Within DD-PBE0 on HSE06 geometries, a Nb–Si defect pair (NbHf–SiHf) in monoclinic HfO<sub>2</sub> [P2<sub>1</sub>/c] (charge 0, spin 1/2, about C1 symmetry, nucleus: Nb with 7 O at 2.01 to 2.27 Å, part of the defect and with the most spin) (remark: not checked against measurements; the sign means little, as η is near 1) is found to have a ⁹³Nb NQCC of -78.7 MHz.